MACE-MPA-0 (machine-learned potential) gives Zr<sub>3</sub>PtRhPdAlIn<sub>2</sub> (Pm, no. 6) (remark: doubtful: the cell and its end members may not have kept one structure) a ΔE<sub>mix</sub> vs. Amm2 Zr<sub>3</sub>Rh<sub>2</sub>PdAlIn<sub>2</sub> and Amm2 Zr<sub>3</sub>Pt<sub>2</sub>PdAlIn<sub>2</sub> of -2.493 meV per atom.